Simulation summary

optB86b-vdW+U run on CaMnF6 (R-3), -4.5% axial strain in the [0001] direction finished: highest spin magnetic moment among all atomic sites = 2.906 μB
HSE06 run on Cd2MnSe3 (P63mc), on the lattice of Cd2MnS3 finished: highest spin magnetic moment among all atomic sites = 4.478 μB
OFR2 run on Mg2NiO3 (Immm), -1.5% axial strain in the [100] direction finished: highest spin magnetic moment among all atomic sites = 1.509 μB, total energy per atom referenced to zero strain = 2.096 meV/atom, uniaxial stress (+ tensile, − compressive) = -4.719 GPa
PBEsol run on AcCuTeO6 (P312), under +1.2% shear between [11-20] and [0001] finished: highest spin magnetic moment among all atomic sites = 0.930 μB, total energy per atom referenced to zero strain = 0.359 meV/atom, τ = 0.698 GPa